Q: What does MACE-MPA-0 (machine-learned potential) give for Ag2 Cu1 Sn1 in Pm?
A: The incompressibility is 75 GPa.

Q: What does PET-OMat-S (machine-learned potential) give for Ca1 Cl5 Ti1 in C2/c (uniaxial strain ∥ [001]: +1.5%)?
A: The mean atomic volume is 27.6 Å³ per atom.

Q: What does r²SCAN give for CaAl2SnO6 in R32 (at 5 GPa)?
A: The volumetric strain is -2.530 %.

Task: estimate the PBE result for palladium.
Answer: stiffness matrix element C11 247.2 GPa, stiffness matrix element C12 106.2 GPa, stiffness matrix element C13 154.3 GPa and stiffness matrix element C33 194.8 GPa
Experimentally, it has a C11 of 226.2 GPa (280 K) and a C12 of 176 GPa (cubic, single crystal, 298 K, adiabatic).